With GGA-PBE, we obtain for potassium hexafluoroniobate (KNbF6) (space group Cmcm) a density ρ of 1.86 g/cm³, a decomposition energy (negative if stable) of 17 meV atom⁻¹ and an E_coh of 5.03 eV/atom.

With HSE, we obtain for mercury selenide (HgSe) (space group P42/m) a computed smallest valence-to-conduction band separation at the same k-point of 0.30 eV. As measured, HgSe (F-43m) has a band gap of 0.0 eV (zero-gap material).

With GGA-PBE, we obtain for Au1 Dy1 Ga1 (space group Pnma) a density ρ of 11.38 g/cm³, a decomposition energy (negative if stable) of -41 meV atom⁻¹ and a density of states at the Fermi level of 0.45 per eV per atom.

Calculations on B3 Fe1 O6 (space group P63/m) with r2SCAN+U yield a decomposition energy (negative if stable) of 60 meV atom⁻¹.